Calculated properties

r2SCAN run on orthorhombic Rb₃CoO₂ (Pnma) (remark: without LO-TO splitting) finished: top zone-centre optical mode = 720 1/cm